Computed values

At the GAM level, YCd₂PO₆ (R3̄, No. 148) (remark: doubtful: it includes the strain energy of another functional's geometry) shows a formation enthalpy of -1.69 eV/atom.
According to r2SCAN, AgAlSnS4 (I-4) has a formation enthalpy of -0.73 eV/atom.